Relaxed structures from a DFT study of the N-terminated rock-salt TaN(111) / L12 Al3Sc(111) junction

They can include metastable forms and reference structures, such as a clean host or a free molecule. Learned potentials proposed many of the starting structures, and made any amorphous part.

The stack (Al57N52Sc19Ta52), relaxed in r2SCAN under constraints:
180
Lattice="11.384 0 0 -5.692 9.8588 0 0 0 33" pbc="T T F"
Ta 1.751 0.506 6.5
Ta 10.07 1.264 6.5
Ta 7.006 2.022 6.5
Ta 3.941 2.781 6.5
Ta 0.876 3.539 6.5
Ta -2.189 4.297 6.5
Ta 6.13 5.056 6.5
Ta 3.065 5.814 6.5
Ta 0 6.573 6.5
Ta -3.065 7.331 6.5
Ta 5.254 8.089 6.5
Ta 2.189 8.848 6.5
Ta -0.876 9.606 6.5
N 6.568 0.253 7.742
N 3.503 1.011 7.742
N 0.438 1.77 7.742
N 8.757 2.528 7.742
N 5.692 3.286 7.742
N 2.627 4.045 7.742
N -0.438 4.803 7.742
N 7.881 5.561 7.742
N 4.816 6.32 7.742
N 1.751 7.078 7.742
N -1.314 7.836 7.742
N -4.378 8.595 7.742
N 3.941 9.353 7.742
Ta 0 0 8.984
Ta 8.319 0.758 8.984
Ta 5.254 1.517 8.984
Ta 2.189 2.275 8.984
Ta -0.876 3.033 8.984
Ta 7.443 3.792 8.984
Ta 4.378 4.55 8.984
Ta 1.314 5.309 8.984
Ta -1.751 6.067 8.984
Ta 6.568 6.825 8.984
Ta 3.503 7.584 8.984
Ta 0.438 8.342 8.984
Ta -2.627 9.1 8.984
N 1.751 0.506 10.227
N 10.07 1.264 10.227
N 7.006 2.022 10.227
N 3.941 2.781 10.227
N 0.876 3.539 10.227
N -2.189 4.297 10.227
N 6.13 5.056 10.227
N 3.065 5.814 10.227
N 0 6.573 10.227
N -3.065 7.331 10.227
N 5.254 8.089 10.227
N 2.189 8.848 10.227
N -0.876 9.606 10.227
Ta 6.568 0.253 11.469
Ta 3.503 1.011 11.469
Ta 0.438 1.77 11.469
Ta 8.757 2.528 11.469
Ta 5.692 3.286 11.469
Ta 2.627 4.045 11.469
Ta -0.438 4.803 11.469
Ta 7.881 5.561 11.469
Ta 4.816 6.32 11.469
Ta 1.751 7.078 11.469
Ta -1.314 7.836 11.469
Ta -4.378 8.595 11.469
Ta 3.941 9.353 11.469
N 0 0 12.711
N 8.319 0.758 12.711
N 5.254 1.517 12.711
N 2.189 2.275 12.711
N -0.876 3.033 12.711
N 7.443 3.792 12.711
N 4.378 4.55 12.711
N 1.314 5.309 12.711
N -1.751 6.067 12.711
N 6.568 6.825 12.711
N 3.503 7.584 12.711
N 0.438 8.342 12.711
N -2.627 9.1 12.711
Ta 3.942 2.783 13.894
Ta 0.887 3.521 13.861
Ta 6.105 5.059 13.86
Ta -0.861 9.625 13.86
Ta 1.699 0.582 13.953
Ta 6.968 1.941 13.953
Ta -2.115 4.385 13.985
Ta 3.162 5.826 13.957
Ta -0.112 6.589 13.987
Ta -3.018 7.233 13.985
Ta 10.001 1.154 14.08
Ta 5.191 8.207 14.08
Ta 2.325 8.844 14.081
N 3.492 1.039 14.974
N 5.676 3.264 14.975
N 2.657 4.043 14.974
N 6.477 0.126 15.203
N 0.374 1.916 15.204
N 8.674 2.582 15.191
N -0.322 4.792 15.206
N 7.815 5.47 15.199
N 4.977 6.305 15.206
N 1.748 6.981 15.192
N -1.36 7.944 15.207
N -4.291 8.643 15.19
N 3.942 9.356 15.499
Sc 0.123 0.133 16.44
Sc 8.146 0.801 16.44
Sc 3.557 7.415 16.441
Al -0.156 3.324 16.563
Al 8.197 3.929 16.559
Al 0.823 5.893 16.561
Al 6.465 6.064 16.562
Al -2.889 8.383 16.563
Al -0.172 8.824 16.562
Al 3.763 1.184 16.818
Al 5.414 3.43 16.819
Al 2.646 3.733 16.818
Al -1.73 4.424 18.822
Al -3.183 6.872 18.822
Al -0.336 6.907 18.823
Al -0.38 1.923 18.918
Al 5.36 6.952 18.919
Al 1.155 9.326 18.916
Al 2.412 1.94 18.961
Al 5.436 1.878 18.961
Sc 1.101 4.442 18.989
Sc 6.803 4.413 18.989
Al 3.98 4.527 18.96
Sc -1.768 9.35 18.99
Al 8.223 1.946 19.083
Al 2.527 6.907 19.084
Al -4.614 9.351 19.081
Sc 3.942 9.354 19.132
Sc 3.944 2.782 21.331
Sc 9.648 2.797 21.347
Sc 1.079 7.715 21.349
Sc 6.798 7.693 21.347
Al 2.511 0.316 21.383
Al 5.37 0.316 21.372
Al 8.197 0.327 21.422
Al 11.077 0.327 21.42
Al 1.095 2.779 21.374
Al 6.795 2.774 21.382
Al 5.367 5.249 21.374
Al 8.224 5.249 21.358
Al -0.332 5.255 21.36
Al 2.526 5.256 21.382
Al -1.751 7.702 21.359
Al 3.942 7.692 21.421
Sc 1.1 1.139 23.763
Al 3.946 1.139 23.763
Sc 6.792 1.139 23.763
Al 9.638 1.139 23.763
Al -0.323 3.604 23.763
Al 2.523 3.604 23.763
Al 5.369 3.604 23.763
Al 8.215 3.604 23.763
Sc -1.746 6.068 23.763
Al 1.1 6.068 23.763
Sc 3.946 6.068 23.763
Al 6.792 6.068 23.763
Al -3.169 8.533 23.763
Al -0.323 8.533 23.763
Al 2.523 8.533 23.763
Al 5.369 8.533 23.763
Al -0.323 1.961 26.136
Al 2.523 1.961 26.136
Al 5.369 1.961 26.136
Al 8.215 1.961 26.136
Al -1.746 4.425 26.136
Sc 1.1 4.425 26.136
Al 3.946 4.425 26.136
Sc 6.792 4.425 26.136
Al -3.169 6.89 26.136
Al -0.323 6.89 26.136
Al 2.523 6.89 26.136
Al 5.369 6.89 26.136
Al -4.592 9.355 26.136
Sc -1.746 9.355 26.136
Al 1.1 9.355 26.136
Sc 3.946 9.355 26.136

The stack (Al57N52Sc19Ta52), relaxed in r2SCAN under constraints:
180
Lattice="11.384 0 0 -5.692 9.8588 0 0 0 33" pbc="T T F"
Ta 1.751 0.506 6.5
Ta 10.07 1.264 6.5
Ta 7.006 2.022 6.5
Ta 3.941 2.781 6.5
Ta 0.876 3.539 6.5
Ta -2.189 4.297 6.5
Ta 6.13 5.056 6.5
Ta 3.065 5.814 6.5
Ta 0 6.573 6.5
Ta -3.065 7.331 6.5
Ta 5.254 8.089 6.5
Ta 2.189 8.848 6.5
Ta -0.876 9.606 6.5
N 6.568 0.253 7.742
N 3.503 1.011 7.742
N 0.438 1.77 7.742
N 8.757 2.528 7.742
N 5.692 3.286 7.742
N 2.627 4.045 7.742
N -0.438 4.803 7.742
N 7.881 5.561 7.742
N 4.816 6.32 7.742
N 1.751 7.078 7.742
N -1.314 7.836 7.742
N -4.378 8.595 7.742
N 3.941 9.353 7.742
Ta 0 0 8.984
Ta 8.319 0.758 8.984
Ta 5.254 1.517 8.984
Ta 2.189 2.275 8.984
Ta -0.876 3.033 8.984
Ta 7.443 3.792 8.984
Ta 4.378 4.55 8.984
Ta 1.314 5.309 8.984
Ta -1.751 6.067 8.984
Ta 6.568 6.825 8.984
Ta 3.503 7.584 8.984
Ta 0.438 8.342 8.984
Ta -2.627 9.1 8.984
N 1.751 0.506 10.227
N 10.07 1.264 10.227
N 7.006 2.022 10.227
N 3.941 2.781 10.227
N 0.876 3.539 10.227
N -2.189 4.297 10.227
N 6.13 5.056 10.227
N 3.065 5.814 10.227
N 0 6.573 10.227
N -3.065 7.331 10.227
N 5.254 8.089 10.227
N 2.189 8.848 10.227
N -0.876 9.606 10.227
Ta 6.568 0.253 11.469
Ta 3.503 1.011 11.469
Ta 0.438 1.77 11.469
Ta 8.757 2.528 11.469
Ta 5.692 3.286 11.469
Ta 2.627 4.045 11.469
Ta -0.438 4.803 11.469
Ta 7.881 5.561 11.469
Ta 4.816 6.32 11.469
Ta 1.751 7.078 11.469
Ta -1.314 7.836 11.469
Ta -4.378 8.595 11.469
Ta 3.941 9.353 11.469
N 0 0 12.711
N 8.319 0.758 12.711
N 5.254 1.517 12.711
N 2.189 2.275 12.711
N -0.876 3.033 12.711
N 7.443 3.792 12.711
N 4.378 4.55 12.711
N 1.314 5.309 12.711
N -1.751 6.067 12.711
N 6.568 6.825 12.711
N 3.503 7.584 12.711
N 0.438 8.342 12.711
N -2.627 9.1 12.711
Ta 0.891 3.539 13.922
Ta 6.125 5.06 13.873
Ta -3.041 7.337 13.899
Ta 5.246 8.102 13.903
Ta 2.181 8.852 13.899
Ta 1.692 0.498 13.973
Ta 10.106 1.254 13.999
Ta 7.085 2.042 13.966
Ta 3.911 2.836 13.962
Ta -2.12 4.315 14.002
Ta 3.031 5.688 14.039
Ta -0.025 6.44 14.013
Ta -0.975 9.698 13.982
N 6.519 0.293 14.993
N 5.683 3.31 14.992
N 7.897 5.568 14.981
N 4.791 6.318 14.972
N -1.287 7.849 14.988
N -4.355 8.574 15.035
N 3.47 1.021 15.06
N 1.741 7.031 15.125
N 3.954 9.345 15.074
N 0.476 1.737 15.181
N 8.733 2.522 15.226
N -0.442 4.768 15.236
N 2.645 4.006 15.254
Sc 2.304 2.166 16.379
Sc -0.827 2.973 16.362
Sc 1.277 5.233 16.479
Al 6.175 0.385 16.849
Al 5.591 3.614 16.848
Al 7.781 5.719 16.845
Al -1.136 7.838 16.849
Al 4.973 6.267 16.853
Al 1.758 7.891 16.857
Al -4.352 8.348 16.907
Al 4.201 8.912 16.885
Al 7.917 2.519 16.983
Al -0.858 4.603 19.035
Al 0.499 6.969 19.022
Al -0.937 9.545 19.03
Al 2.077 9.616 19.032
Sc -2.394 7.069 19.144
Sc 3.375 7.116 19.133
Al -3.679 9.638 19.106
Sc 6.242 2.108 19.171
Sc 0.615 2.206 19.24
Al 3.416 2.162 19.162
Al 9.204 2.159 19.159
Al 7.658 4.542 19.174
Al 2.019 4.59 19.197
Al 4.796 4.642 19.15
Al 6.207 7.019 19.233
Al 4.898 9.631 19.244
Sc 0.569 8.721 21.438
Al 4.817 1.317 21.539
Al 7.684 1.331 21.545
Al 0.563 3.845 21.539
Sc 9.097 3.812 21.541
Al -0.87 6.266 21.52
Al 1.973 6.264 21.54
Al -2.284 8.735 21.526
Al 3.404 8.746 21.542
Sc 6.256 8.735 21.542
Al 1.995 1.347 21.574
Al 10.532 1.36 21.577
Sc 3.416 3.8 21.558
Al 6.252 3.793 21.555
Al 4.816 6.274 21.566
Al 7.662 6.257 21.552
Al 0.557 0.518 23.93
Sc 3.403 0.518 23.93
Al 6.249 0.518 23.93
Sc 9.095 0.518 23.93
Al -0.866 2.982 23.93
Al 1.98 2.982 23.93
Al 4.826 2.982 23.93
Al 7.672 2.982 23.93
Al -2.289 5.447 23.93
Sc 0.557 5.447 23.93
Al 3.403 5.447 23.93
Sc 6.249 5.447 23.93
Al -3.712 7.912 23.93
Al -0.866 7.912 23.93
Al 1.98 7.912 23.93
Al 4.826 7.912 23.93
Sc 0.557 2.161 26.303
Al 3.403 2.161 26.303
Sc 6.249 2.161 26.303
Al 9.095 2.161 26.303
Al -0.866 4.626 26.303
Al 1.98 4.626 26.303
Al 4.826 4.626 26.303
Al 7.672 4.626 26.303
Sc -2.289 7.09 26.303
Al 0.557 7.09 26.303
Sc 3.403 7.09 26.303
Al 6.249 7.09 26.303
Al -3.712 9.555 26.303
Al -0.866 9.555 26.303
Al 1.98 9.555 26.303
Al 4.826 9.555 26.303

The stack (Al60N52Sc20Ta52), relaxed in r2SCAN under constraints:
184
Lattice="11.384 0 0 -5.692 9.8588 0 0 0 33" pbc="T T F"
Ta 1.751 0.506 6.5
Ta 10.07 1.264 6.5
Ta 7.006 2.022 6.5
Ta 3.941 2.781 6.5
Ta 0.876 3.539 6.5
Ta -2.189 4.297 6.5
Ta 6.13 5.056 6.5
Ta 3.065 5.814 6.5
Ta 0 6.573 6.5
Ta -3.065 7.331 6.5
Ta 5.254 8.089 6.5
Ta 2.189 8.848 6.5
Ta -0.876 9.606 6.5
N 6.568 0.253 7.742
N 3.503 1.011 7.742
N 0.438 1.77 7.742
N 8.757 2.528 7.742
N 5.692 3.286 7.742
N 2.627 4.045 7.742
N -0.438 4.803 7.742
N 7.881 5.561 7.742
N 4.816 6.32 7.742
N 1.751 7.078 7.742
N -1.314 7.836 7.742
N -4.378 8.595 7.742
N 3.941 9.353 7.742
Ta 0 0 8.984
Ta 8.319 0.758 8.984
Ta 5.254 1.517 8.984
Ta 2.189 2.275 8.984
Ta -0.876 3.033 8.984
Ta 7.443 3.792 8.984
Ta 4.378 4.55 8.984
Ta 1.314 5.309 8.984
Ta -1.751 6.067 8.984
Ta 6.568 6.825 8.984
Ta 3.503 7.584 8.984
Ta 0.438 8.342 8.984
Ta -2.627 9.1 8.984
N 1.751 0.506 10.227
N 10.07 1.264 10.227
N 7.006 2.022 10.227
N 3.941 2.781 10.227
N 0.876 3.539 10.227
N -2.189 4.297 10.227
N 6.13 5.056 10.227
N 3.065 5.814 10.227
N 0 6.573 10.227
N -3.065 7.331 10.227
N 5.254 8.089 10.227
N 2.189 8.848 10.227
N -0.876 9.606 10.227
Ta 6.568 0.253 11.469
Ta 3.503 1.011 11.469
Ta 0.438 1.77 11.469
Ta 8.757 2.528 11.469
Ta 5.692 3.286 11.469
Ta 2.627 4.045 11.469
Ta -0.438 4.803 11.469
Ta 7.881 5.561 11.469
Ta 4.816 6.32 11.469
Ta 1.751 7.078 11.469
Ta -1.314 7.836 11.469
Ta -4.378 8.595 11.469
Ta 3.941 9.353 11.469
N 0 0 12.711
N 8.319 0.758 12.711
N 5.254 1.517 12.711
N 2.189 2.275 12.711
N -0.876 3.033 12.711
N 7.443 3.792 12.711
N 4.378 4.55 12.711
N 1.314 5.309 12.711
N -1.751 6.067 12.711
N 6.568 6.825 12.711
N 3.503 7.584 12.711
N 0.438 8.342 12.711
N -2.627 9.1 12.711
Ta 10.035 1.262 13.926
Ta 6.994 2.053 13.887
Ta 0.856 3.516 13.89
Ta 6.151 5.091 13.926
Ta 0.021 6.544 13.926
Ta -3.032 7.328 13.89
Ta 1.742 0.475 13.982
Ta 3.915 2.808 13.99
Ta -2.186 4.3 13.963
Ta 3.077 5.878 13.988
Ta 5.196 8.074 13.988
Ta 2.24 8.811 13.988
Ta -0.839 9.617 13.985
N 3.505 1.011 14.925
N 6.598 0.346 15.009
N 0.405 1.761 15.008
N 5.7 3.322 15.003
N 2.532 4.028 15.01
N -1.286 7.815 15.007
N -4.315 8.524 15.011
N 8.694 2.559 15.153
N -0.43 4.739 15.157
N 7.941 5.601 15.157
N 4.772 6.243 15.205
N 1.708 7.163 15.206
N 4.038 9.356 15.211
Sc 9.118 0.989 16.787
Al 0.657 1.227 16.845
Al 5.118 3.391 16.841
Sc 0.739 5.886 16.785
Sc 6.375 6.045 16.783
Al -0.933 8.3 16.842
Al 6.291 0.702 16.895
Al 7.922 3.435 16.861
Al -0.786 3.633 16.867
Al 2.397 3.582 16.895
Al -2.293 5.852 16.863
Al 3.696 5.952 16.93
Al 2.001 8.254 16.927
Al -3.843 8.633 16.894
Al 4.84 8.57 16.932
Sc 3.512 1.02 16.99
Al 7.799 0.168 19.236
Al 10.609 0.251 19.214
Sc 6.398 2.594 19.178
Al 9.224 2.639 19.207
Sc 0.71 2.735 19.18
Al 4.989 5.124 19.214
Al 7.749 5.127 19.205
Al -0.743 5.161 19.206
Al 2.111 5.162 19.236
Sc -2.26 7.598 19.178
Al 0.634 7.554 19.212
Sc 3.513 7.595 19.25
Al 6.321 7.597 19.235
Al 2.07 0.245 19.305
Al 4.908 0.161 19.305
Al 3.562 2.663 19.304
Al 4.94 1.836 21.623
Al 7.802 1.835 21.598
Al -0.757 1.855 21.606
Al 2.101 1.854 21.623
Sc -2.178 4.311 21.576
Al 0.669 4.333 21.599
Sc 3.524 4.325 21.605
Al 6.368 4.31 21.606
Al -3.62 6.767 21.599
Al -0.759 6.77 21.605
Al 2.077 6.77 21.617
Al 4.952 6.766 21.615
Sc -5.041 9.244 21.605
Al -2.189 9.246 21.622
Sc 0.673 9.226 21.604
Al 3.515 9.257 21.617
Al 0.67 1.028 24
Sc 3.516 1.028 24
Al 6.362 1.028 24
Sc 9.208 1.028 24
Al -0.753 3.492 24
Al 2.093 3.492 24
Al 4.939 3.492 24
Al 7.785 3.492 24
Al -2.176 5.957 24
Sc 0.67 5.957 24
Al 3.516 5.957 24
Sc 6.362 5.957 24
Al -3.599 8.422 24
Al -0.753 8.422 24
Al 2.093 8.422 24
Al 4.939 8.422 24
Al 2.093 0.206 26.373
Al 4.939 0.206 26.373
Al 7.785 0.206 26.373
Al 10.631 0.206 26.373
Sc 0.67 2.671 26.373
Al 3.516 2.671 26.373
Sc 6.362 2.671 26.373
Al 9.208 2.671 26.373
Al -0.753 5.136 26.373
Al 2.093 5.136 26.373
Al 4.939 5.136 26.373
Al 7.785 5.136 26.373
Sc -2.176 7.6 26.373
Al 0.67 7.6 26.373
Sc 3.516 7.6 26.373
Al 6.362 7.6 26.373

The stack (Al54N52Sc18Ta52), relaxed in r2SCAN under constraints:
176
Lattice="11.384 0 0 -5.692 9.8588 0 0 0 33" pbc="T T F"
Ta 1.751 0.506 6.5
Ta 10.07 1.264 6.5
Ta 7.006 2.022 6.5
Ta 3.941 2.781 6.5
Ta 0.876 3.539 6.5
Ta -2.189 4.297 6.5
Ta 6.13 5.056 6.5
Ta 3.065 5.814 6.5
Ta 0 6.573 6.5
Ta -3.065 7.331 6.5
Ta 5.254 8.089 6.5
Ta 2.189 8.848 6.5
Ta -0.876 9.606 6.5
N 6.568 0.253 7.742
N 3.503 1.011 7.742
N 0.438 1.77 7.742
N 8.757 2.528 7.742
N 5.692 3.286 7.742
N 2.627 4.045 7.742
N -0.438 4.803 7.742
N 7.881 5.561 7.742
N 4.816 6.32 7.742
N 1.751 7.078 7.742
N -1.314 7.836 7.742
N -4.378 8.595 7.742
N 3.941 9.353 7.742
Ta 0 0 8.984
Ta 8.319 0.758 8.984
Ta 5.254 1.517 8.984
Ta 2.189 2.275 8.984
Ta -0.876 3.033 8.984
Ta 7.443 3.792 8.984
Ta 4.378 4.55 8.984
Ta 1.314 5.309 8.984
Ta -1.751 6.067 8.984
Ta 6.568 6.825 8.984
Ta 3.503 7.584 8.984
Ta 0.438 8.342 8.984
Ta -2.627 9.1 8.984
N 1.751 0.506 10.227
N 10.07 1.264 10.227
N 7.006 2.022 10.227
N 3.941 2.781 10.227
N 0.876 3.539 10.227
N -2.189 4.297 10.227
N 6.13 5.056 10.227
N 3.065 5.814 10.227
N 0 6.573 10.227
N -3.065 7.331 10.227
N 5.254 8.089 10.227
N 2.189 8.848 10.227
N -0.876 9.606 10.227
Ta 6.568 0.253 11.469
Ta 3.503 1.011 11.469
Ta 0.438 1.77 11.469
Ta 8.757 2.528 11.469
Ta 5.692 3.286 11.469
Ta 2.627 4.045 11.469
Ta -0.438 4.803 11.469
Ta 7.881 5.561 11.469
Ta 4.816 6.32 11.469
Ta 1.751 7.078 11.469
Ta -1.314 7.836 11.469
Ta -4.378 8.595 11.469
Ta 3.941 9.353 11.469
N 0 0 12.711
N 8.319 0.758 12.711
N 5.254 1.517 12.711
N 2.189 2.275 12.711
N -0.876 3.033 12.711
N 7.443 3.792 12.711
N 4.378 4.55 12.711
N 1.314 5.309 12.711
N -1.751 6.067 12.711
N 6.568 6.825 12.711
N 3.503 7.584 12.711
N 0.438 8.342 12.711
N -2.627 9.1 12.711
Ta 5.268 8.074 13.726
Ta 0.862 3.533 13.759
Ta 9.999 1.159 14.013
Ta 3.932 2.881 13.955
Ta 3.192 5.736 13.996
Ta -0.091 6.475 13.998
Ta 2.289 9.012 14.021
Ta -1.018 9.741 14.013
Ta 1.944 0.45 14.068
Ta 7.276 2 14.14
Ta 6.031 4.895 14.057
Ta -2.771 7.452 14.127
Ta -2.269 4.56 14.185
N 8.888 2.617 15.14
N 5.727 3.223 15.099
N 2.498 4.027 15.145
N 7.758 5.739 15.125
N 6.557 0.218 15.198
N 0.531 1.636 15.235
N -0.313 4.771 15.215
N 4.862 6.439 15.176
N -1.043 7.953 15.188
N -4.462 8.553 15.168
N 4.089 9.214 15.205
N 3.433 1.188 15.297
N 1.842 7.056 15.355
Al 6.567 6.832 16.204
Al 2.178 2.389 16.326
Al 1.352 5.182 16.333
Al 3.644 7.588 16.316
Al 0.504 8.379 16.259
Al 5.73 9.687 16.291
Sc 5.255 1.62 16.368
Sc -0.82 2.986 16.368
Al 0.403 1.335 18.727
Al 3.291 1.314 18.743
Al 8.97 1.336 18.685
Al 4.697 3.771 18.673
Al 3.242 6.228 18.71
Al 6.161 6.236 18.732
Al -2.415 6.289 18.702
Al 0.389 6.274 18.73
Al -3.802 8.716 18.714
Al 1.87 8.742 18.695
Sc 1.807 3.778 18.827
Sc 7.542 3.784 18.771
Sc -0.966 8.742 18.843
Sc 4.711 8.697 18.804
Al 6.141 1.355 18.971
Al -1.042 3.818 18.985
Al 10.394 0.532 21.141
Al 3.311 2.966 21.14
Sc 4.71 5.447 21.139
Al 7.563 5.466 21.144
Sc 1.851 0.525 21.162
Al 4.704 0.516 21.214
Sc 7.564 0.498 21.208
Al 0.434 2.981 21.217
Al 6.124 2.987 21.187
Al 8.972 2.973 21.19
Al 1.862 5.446 21.171
Sc -0.978 5.466 21.23
Al -2.417 7.908 21.168
Al 0.459 7.902 21.169
Al 3.294 7.9 21.165
Al 6.153 7.905 21.151
Sc -0.988 2.156 23.566
Al 1.858 2.156 23.566
Sc 4.704 2.156 23.566
Al 7.55 2.156 23.566
Al -2.411 4.621 23.566
Al 0.435 4.621 23.566
Al 3.281 4.621 23.566
Al 6.127 4.621 23.566
Sc -3.834 7.086 23.566
Al -0.988 7.086 23.566
Sc 1.858 7.086 23.566
Al 4.704 7.086 23.566
Al -5.257 9.55 23.566
Al -2.411 9.55 23.566
Al 0.435 9.55 23.566
Al 3.281 9.55 23.566
Al 0.435 1.335 25.938
Al 3.281 1.335 25.938
Al 6.127 1.335 25.938
Al 8.973 1.335 25.938
Al -0.988 3.799 25.938
Sc 1.858 3.799 25.938
Al 4.704 3.799 25.938
Sc 7.55 3.799 25.938
Al -2.411 6.264 25.938
Al 0.435 6.264 25.938
Al 3.281 6.264 25.938
Al 6.127 6.264 25.938
Al -3.834 8.729 25.938
Sc -0.988 8.729 25.938
Al 1.858 8.729 25.938
Sc 4.704 8.729 25.938
